LDA gives BaZn2Si2O7 [Cmcm] a computed minimum direct energy gap of 3.454 eV.

When Al2Se3 (defect wurtzite, P63mc) at ambient pressure is measured, the band gap is 3.1 eV (300 K). evGW0@PBEsol gives Al2Se3 [Pna21] (at 6 GPa) a computed minimum direct energy gap of 1.596 eV.

HSE06 gives AgAs2CuGa4Te4 [C222, orthorhombic] (under 8 GPa pressure) a computed minimum direct energy gap of 1.272 eV.

PBE0 gives Br2GeSeSr4 [P2/m, monoclinic] (using the Sr4GeSeI2 cell parameters) a computed minimum direct energy gap of 1.040 eV and a median optical transition energy of 4.691 eV.

HSE06 gives F6PbPd [R-3m, rhombohedral] a computed minimum direct energy gap of 4.030 eV.

HSE06 predicts that Ba3O8Si2Sr [Amm2, orthorhombic] has a computed minimum direct energy gap of 4.990 eV.

MS-PBEl gives ZnSnSSe [P63mc] (-1% biaxial strain in the (0001) plane) a computed minimum direct energy gap of 1.140 eV.

sX-LDA predicts that Li2RaSe4Si [I-42m, tetragonal] (using the Li2RaGeSe4 cell parameters) has a computed minimum direct energy gap of 2.493 eV.

As measured, unstrained As2Te3 (C2/m) has a band gap of 1.0 eV (298 K). HSE06+D3 gives alpha-As2Te3 [C2/m] (-1.6% biaxial strain in the (100) plane) a computed minimum direct energy gap of 0.864 eV, an E_strained − E_unstrained of 3.881 meV/atom and an average in-plane stress (tensile positive) of -1.387 GPa.

mBJ predicts that ordered ZnSe0.2Te0.8 [Cm, monoclinic] (+3% axial strain along [001] at fixed cross-section) has a computed minimum direct energy gap of 2.135 eV.

PBEsol+D3 predicts that SeOH2 [Pca21] (at 4.5 GPa) has a computed minimum direct energy gap of 1.921 eV.

HSE06 gives ordered Cd0.75Mg0.25Se [R3m, rhombohedral] a computed minimum direct energy gap of 1.809 eV, a hole conductivity effective mass (directional harmonic mean) of 0.342 m₀, a polycrystalline shear modulus in the Voigt-Reuss-Hill approximation of 16.72 GPa, a Young's modulus (Voigt–Reuss–Hill average) of 45.12 GPa, a single-crystal elastic constant C11 of 77.28 GPa and a single-crystal elastic constant C12 of 38.74 GPa.